DFT results

Within DFT (PBEsol), monoclinic Ni3Sn4 (space group #12) (-1% [001] uniaxial strain) is found to have a longest Ni–neighbour distance in the first coordination sphere of 2.733 angstrom and an average lateral strain of 0.335 %. monoclinic Y6AlN7 (space group #12) was studied in r2SCAN+rVV10, where its direction-averaged hole mass mh (harmonic mean) equals 0.409 m0. monoclinic Ca2GeCrO5 (space group #8) was studied in PBE+U, where its unit-cell edge length a equals 12.72 angstrom, its lattice parameter b equals 7.113 angstrom, its c-axis length equals 9.197 angstrom and its cell angle beta (conventional cell) equals 114.9 degrees. Within PBEsol+SOC, a sheet of WSeTe (-1.2% biaxial strain in its plane) is found to have a computed Eg^dir of 1.009 eV. Within BLYP, tetragonal V2Ir3Cu3 (space group #115) (5 GPa) is found to have a magnetization M of 0.20 μ_B/atom. Within DFT (PBEsol), orthorhombic FeCo2Sn3 (space group #65) is found to have an average volume per atom of 16.6 Å3/atom. tetragonal BaCaSn2O6 (space group #123) (at the lattice parameters of BaPbSn2O6) was studied in DFT (r2SCAN) (remark: doubtful), where its direction-averaged hole mass mh (harmonic mean) equals 1.731 m0. NaAlTe2 (space group I4/mcm) was studied in PET-OMAD-S+D3(BJ) (machine-learned potential), where its average volume per atom equals 25.9 Å3/atom.